Calculated properties

Formula & Symmetry & System & Functional & Remark & Compression modulus [GPa] & measured \\
\hline
BaLaNS & Pca21 & - & MACE-MPA-0 (machine-learned potential) & - & 44 & - \\
La$_3$RuSi & No. 221 & - & SOGGA & - & 63 & - \\
fcc Al & - & - & PET-OMat-S (machine-learned potential) & - & 76 & bulk modulus 75 GPa (293 K) \\
CdZn3Se3Te & R3m & - & Stillinger-Weber (force field) & - & 66 & - \\
Ti$_3$GaC & No. 221 & - & PBEsol & - & 165 & - \\
BaYSe$_2$F & No. 123 & - & HSE06 & - & 59 & - \\
Pt$_6$Co$_5$Si & No. 65 & - & PET-OMat-S (machine-learned potential) & - & 188 & - \\
AlTe & No. 225 & - & BEEF-vdW & - & 48 & - \\
Hf$_4$Ru$_3$Zn & No. 123 & keeping the Hf$_4$Fe$_3$Zn lattice & PBEsol & - & 251 & - \\
Pd$_3$Au$_2$Ga$_2$ & No. 12 & - & PBEsol & - & 142 & - \\
Au$_2$AlGaSSe$_3$ & No. 1 & - & r2SCAN & - & 29 & - \\
C$_{10}$H$_8$ClNO$_2$S & No. 2 & - & SevenNet-0+D3(BJ) (machine-learned potential) & - & 10 & - \\
Ru$_2$Mo$_2$Si$_3$Ge & No. 99 & - & PET-OMat-S (machine-learned potential) & - & 209 & - \\
SnPd$_2$Cu & No. 123 & - & PET-MAD-S 1.6 (machine-learned potential) & - & 123 & - \\
Ti$_5$Ta$_4$Cu & No. 123 & - & MACE-MPA-0 (machine-learned potential) & - & 126 & - \\
L12-ordered Fe$_3$Pt & - & - & PET-OMat-S (machine-learned potential) & - & 133 & - \\
Zr$_2$Ta$_2$NbNi & No. 12 & - & PET-OMat-S (machine-learned potential) & - & 143 & - \\
HfNbS$_4$ & No. 164 & - & rVV10 & - & 43 & - \\
C7H4Cl2O & P21 & - & rVV10 & - & 14 & - \\
CrFe$_2$Ni$_5$ & No. 139 & - & MEAM (force field) & - & 185 & - \\
Ta$_3$CoAu$_2$Zn$_6$ & No. 65 & - & r2SCAN & not the ground state & 153 & - \\
AgCu$_2$Sb$_4$ & No. 166 & - & PBEsol & - & 79 & - \\
FeCu$_2$Al$_4$ & No. 139 & - & MACE-MPA-0 (machine-learned potential) & - & 125 & - \\
NiO$_2$ & No. 186 & - & HSE06+D3(BJ) & - & 84 & - \\